DFT results

Task: estimate the MACE-MPA-0 (machine-learned potential) result for Cr2MoVN4 (space group P3m1) (remark: without LO-TO splitting).
Answer: highest-frequency Γ mode without LO–TO splitting 540 cm-1

Task: estimate the TM result for Pb4CdSe5 (space group I4/m).
Answer: ΔHf -0.54 eV atom⁻¹

Task: estimate the PET-OMAD-S+D3(BJ) (machine-learned potential) result for ordered CuGa0.5Al0.5Te2 (space group I-4).
Answer: V/N 26.0 Å^3/atom

Task: estimate the r²SCAN result for KRb2VO4 (space group I-42m) (at 2.5 GPa).
Answer: V/N 19.2 Å^3/atom

Task: estimate the PBEsol+D3 result for Ba3Sb2O8 (space group R-3m) (+2.4% biaxial strain in the (0001) plane).
Answer: E_strain 6.633 meV per atom and average in-plane stress (tensile positive) 2.502 GPa

Task: estimate the GGA-PBEsol result for LiO8 (space group Cm) (remark: doubtful: the cells may differ in a second way, such as a distortion that only some of them made, so their differences needn't come from the stated change).
Answer: electronic density of states near the Fermi level (within about 0.2 eV) 0.276 states/eV per atom

Q: What does rVV10 give for HfSTe (space group P63mc)?
A: The calculated band gap Eg is 0.00 eV.

Q: What does PET-OMat-S (machine-learned potential) give for Y2Co3Al (space group R-3m) (remark: without LO-TO splitting)?
A: The highest-frequency Γ mode without LO–TO splitting is 356 cm-1.

Task: estimate the GGA-PBEsol result for 2H-copper aluminum dioxide.
Answer: lowest zone-center optical phonon frequency (negative if imaginary) 72.46 cm-1, lattice thermal conductivity (κxx + κyy + κzz)/3 at room temperature 59.46 W/mK, 300 K lattice thermal conductivity (LTC) transverse to the c axis 52.45 W/mK, c-axis lattice thermal conductivity at room temperature 73.48 W/mK and lattice thermal conductivity (κxx + κyy + κzz)/3 at room temperature with one isotope per element 60.27 W/mK
Measurements on CuAlO2 (delafossite, R-3m) find a thermal conductivity of 3.5 W/(m K) (298 K, bulk material) and a thermal conductivity of 3.5 W/(m K) (298 K).

Task: estimate the GFN1-xTB (tight binding) result for GeBi2SeTe3 (space group R3m) (+3.6% biaxial strain in the (11-20) plane, other dimensions held) (remark: without LO-TO splitting).
Answer: highest-frequency Γ mode without LO–TO splitting 223 cm-1

Q: What does MEAM (force field) give for MnNi5 (space group Cmmm) (+3.38% shear strain between [100] and [010]) (remark: without LO-TO splitting)?
A: The highest-frequency Γ mode without LO–TO splitting is 317 cm-1.

Q: What does HSE give for AgAlTe2 (space group I-42d) (+0.8% biaxial strain in the (110) plane)?
A: The calculated band gap Eg is 2.02 eV.
As measured, unstrained AgAlTe2 (chalcopyrite, I-42d) has a band gap of 2.27 eV (300 K).